Computed values

At the DFT (PBEsol) level, KIrS2(11-20) surface (space group R3m) (9.2 Å film) shows an E_surf of 0.97 J m-2.
According to EAM (force field), Ag2Al(010) surface (space group P2_1/m) (6.0 Å film) has an E_surf of 1.11 J m-2.
According to DFT-LDA, the (001) surface of SnF3 (space group Fm-3m) (8.7 Å film) (remark: doubtful: it includes the strain energy of another functional's geometry) has an E_surf of 0.16 J m-2.
At the DFT (PBEsol) level, GaPbIO6(11-20) surface (space group P312) (7.8 Å film) shows an E_surf of 1.02 J m-2.
At the HSE06 hybrid DFT level, CaBi2O4(110) surface (space group Fdd2) (8.2 Å film) (remark: doubtful: it includes the strain energy of another functional's geometry) shows an E_surf of 0.08 J m-2.
At the DFT (PBEsol) level, RhGaSb(110) surface (space group F-43m) (4.3 Å film) shows an E_surf of 0.97 J m-2.
At the MACE-MPA-0 (machine-learned potential) level, the (100) surface of CoNi2Au3Sn6 (space group C2/m) (6.3 Å film) shows an E_surf of 0.91 J m-2.
At the DFT (PBEsol) level, the (001) surface of La3PSe2 (space group Immm) (12.8 Å film) shows an E_surf of 0.83 J m-2.
At the r2SCAN+rVV10 level, a (010) slab of iron dinitride (FeN2) (space group Pnnm) (11.4 Å film) shows an E_surf of 1.82 J m-2.
According to mBEEF, the (001) surface of InAlTe3 (space group P21/c) (11.1 Å film) (remark: doubtful: it includes the strain energy of another functional's geometry) has an E_surf of 0.31 J m-2.
According to HSEsol, the (110) surface of CaYPt2 (space group Fm-3m) (4.9 Å film) (remark: doubtful: it includes the strain energy of another functional's geometry) has an E_surf of 0.94 J m-2.
According to HSE06 hybrid DFT, Mg2IrSi2(100) surface (space group P4/mbm) (12.4 Å film) (remark: doubtful: it includes the strain energy of another functional's geometry) has an E_surf of 1.81 J m-2.